When ordered Ta$_{0.25}$Nb$_{0.75}$As$_{0.5}$P$_{0.5}$ (C2, No. 5) ((001) biaxial strain, ε = +1.5%) is calculated with PET-OMat-S (machine-learned potential), the E$_{strain}$ is 8.916 meV/atom and the average in-plane normal stress (+ tensile, − compressive) is 5.433 GPa.
When MgRh$_4$Ga$_3$ (Cmmm, No. 65) is calculated with PET-OMAD-S (machine-learned potential), the cell volume per atom is 13.6 Å^3/atom.
When ordered VSi$_{0.5}$Ge$_{0.5}$ (Pmmm, No. 47) (lattice fixed to that of Ti$_2$SiGe) is calculated with revTPSS, the DOS within ~0.2 eV of E$_F$ is 0.902 states/eV per atom and the average Fermi velocity is 3.810 10⁵ m/s.
We ran hybrid DFT (HSE06) on ordered Ge$_{0.5}$Sn$_{0.5}$HfC (I-4m2, No. 119) and found that its cell volume per atom is 19.0 Å^3/atom.